According to transition-state theory on HSE06-D3(BJ) on r2SCAN+rVV10 geometries, one H2 molecule on free-standing graphene with a divacancy (remark: not checked against measurements; the molecule can also react with the sheet; rough, by a factor of ten or more; no tunnelling) has a log10(rate/s⁻¹) for single-pore barrier crossing from the gas (p = 1 bar, T = 25 °C) of -68.6 and a log10(rate/s⁻¹) for single-pore barrier crossing from the gas (p = 1 bar, T = 400 °C) of -26.9.
At the transition-state theory on HSE06-D3(BJ) on r2SCAN+rVV10 geometries level, a single CO molecule on freestanding ML h-BN with one O-substituted nanopore (central N + 3 nearest neighbors removed, 6 edge atoms replaced) (remark: not checked against measurements; rough, by a factor of ten or more; no tunnelling) shows a log10(rate/s⁻¹) for single-pore barrier crossing from the gas (p = 1 bar, T = 25 °C) of -8.2 and a log10(rate/s⁻¹) for single-pore barrier crossing from the gas (p = 1 bar, T = 400 °C) of -1.0.